MnFe2Co3Ni4 (Pmm2); PBEsol (remark: doubtful); formation energy from the elements 0.00 eV atom⁻¹
BaAuSbSe3 (P21/m); OFR2 (remark: doubtful: it includes the strain energy of another functional's geometry); formation energy from the elements -0.84 eV atom⁻¹
LiZnCdGaSe4 (I-4); PBEsol; formation energy from the elements -0.75 eV atom⁻¹
Fe3Co8Ni2 (C2/m); SevenNet-0 (machine-learned potential); formation energy from the elements -0.02 eV atom⁻¹
Y2Cu3Al2 (C2/m); PBEsol; formation energy from the elements -0.35 eV atom⁻¹
Mg3TiNi4 (P4/mmm); PBEsol; formation energy from the elements -0.21 eV atom⁻¹
RuPtNi3Al5 (P4mm); PET-OMat-S (machine-learned potential); formation energy from the elements -0.73 eV atom⁻¹
MnFe3Zn2Al2 (Fmmm); PBEsol; formation energy from the elements -0.12 eV atom⁻¹
LiCd2La3Pd3 (Amm2); PBEsol; formation energy from the elements -0.61 eV atom⁻¹
Rh5Ge3 (Pbam); SevenNet-0 (machine-learned potential); formation energy from the elements -0.50 eV atom⁻¹
ordered Ga0.25Al0.75As0.25P0.25Sb0.5 (Cm); PET-OMat-S (machine-learned potential); formation energy from the elements -0.28 eV atom⁻¹
Ir2Cu2S5O (P1); optPBE-vdW (remark: doubtful: it includes the strain energy of another functional's geometry); formation energy from the elements -0.39 eV atom⁻¹
InSbTe2S (Cm); LDA; formation energy from the elements -0.28 eV atom⁻¹
ordered AgAl0.5Ga0.5ClBr3 (P1); PET-OMat-S (machine-learned potential); formation energy from the elements -1.03 eV atom⁻¹
ordered BeAg2Si0.5Ge0.5Te4 (Amm2); PBEsol; formation energy from the elements -0.06 eV atom⁻¹
Zr6NiGe2 (P-62m); OFR2 (remark: doubtful: it includes the strain energy of another functional's geometry); formation energy from the elements -0.60 eV atom⁻¹
BaSrLa2CoTe2O12 (R3); PBEsol; formation energy from the elements -2.22 eV atom⁻¹
ordered GeS0.4Se0.4Te0.2 (R3m); HSE06; formation energy from the elements -0.13 eV atom⁻¹
TaPd (P4/mmm); PBEsol; formation energy from the elements -0.32 eV atom⁻¹
NbMoS4 (Pmmn); HSE06+D3(BJ) (remark: doubtful: it includes the strain energy of another functional's geometry); formation energy from the elements -1.13 eV atom⁻¹
Ag8Zn2Ga (C2/m); SOGGA (remark: doubtful: it includes the strain energy of another functional's geometry); formation energy from the elements -0.04 eV atom⁻¹
Pu2ZnGa3 (R-3m); r2SCAN; formation energy from the elements -0.53 eV atom⁻¹
CuFeCoSn2 (Pmma); HSE06 (remark: doubtful); formation energy from the elements 0.00 eV atom⁻¹
InGa5PAs5 (Cm); PET-OMat-S (machine-learned potential); formation energy from the elements -0.32 eV atom⁻¹